a free-standing (101) film of 6 cation layers cut from anatase (I41/amd) TiO2, 2×1 cell, bare, doped with 2 Sm for Ti and 1 O vacancy per 39 Å² cell, dopants in the outermost cation layer by LDA on r²SCAN+rVV10 geometries (remark: the same calculation in r2SCAN+rVV10 missed its lab check) -> segregation energy from the film's middle (negative if favorable) -0.401 eV per Sm
vacuum-separated ZrO2 (101) slab containing 6 cation planes and constructed from the tetragonal structure (space group P42/nmc), 3.6 × 3.6 × 5.2 Å cell setting, bare surfaces, 2 Zr replaced by Sm in the topmost cation layer and 1 O removed from the slab per 45 Å² cell by one-shot HSE06 on r²SCAN+rVV10 orbitals and geometries (remark: the same calculation in r2SCAN+rVV10 missed its lab check; the doped film is only metastable with the dopants in the middle) -> segregation energy from the film's middle (negative if favorable) -0.632 eV per Sm